{"formula": "forsterite (Mg2SiO4)", "sg": "Pnma", "xc": "r2SCAN", "thermal pressure at 300 K (a) [MPa/K]": 3.2, "thermal pressure at 300 K (b) [MPa/K]": 3.6, "thermal pressure at 300 K (c) [MPa/K]": 3.7}
{"formula": "I3La3Ru", "sg": "P2_1/m, monoclinic", "case": "p-type transport", "xc": "r²SCAN with spin–orbit coupling", "remark": "The undoped crystal's own electrons and holes change the coefficient by 10 μV/K or more up to 10²⁰ per cm³ at 300 K, up to 10²⁰ at 600 K and up to 10²¹ at 900 K, and the second set's often at heavier doping and lower temperature too. Those values hang on the overlap, and on giving electrons and holes the same relaxation time. r2SCAN can close a real gap. HSE06 gives these bands a gap of 0.14 eV", "Seebeck coefficient at 900 K (doping 1e+18 per cm³) [μV/K]": 27, "Seebeck coefficient at 900 K (doping 1e+19 per cm³) [μV/K]": 28, "Seebeck coefficient at 900 K (doping 1e+20 per cm³) [μV/K]": 35, "Seebeck coefficient at 900 K (doping 1e+21 per cm³) [μV/K]": 54}
{"formula": "AuIn3O6", "sg": "P-1, triclinic", "case": "evaluated at temperature T = 300 K", "xc": "r2SCAN", "median free path (heat carriers) [nm]": 49, "median speed (heat carriers) [km/s]": 2.9, "median lifetime (heat carriers) [ps]": 14}
{"formula": "C6H6Li2O6", "sg": "C2/m, monoclinic", "xc": "r²SCAN+rVV10", "energy of formation [eV per atom]": -0.93}